| crystal | symmetry | case | theory | result |
|---|---|---|---|---|
| V2Ag2MgBaO8 | P-3 | +1.6% [0001] uniaxial strain, lateral dimensions fixed | GGA-PBEsol | energy relative to the unstrained cell 0.915 meV/atom; uniaxial stress, positive in tension 1.729 GPa |
| SnAuSb | P2_13 | +3% biaxial strain parallel to (001) | PET-MAD-S 1.6 (machine-learned potential) | energy relative to the unstrained cell 14.35 meV/atom; mean in-plane stress, positive in tension 2.808 GPa |
| CdI2-type SiS2 | P-3m1 | +6.75% shear strain between [0001] and [1-100] | PET-MAD-S 1.6+D3(BJ) (machine-learned potential) | energy relative to the unstrained cell 1.539 meV/atom; shear stress 0.286 GPa |
| B1 YN | - | uniaxial [001] strain of +1.5% | GGA-PBEsol | energy relative to the unstrained cell 2.932 meV/atom; uniaxial stress, positive in tension 4.348 GPa |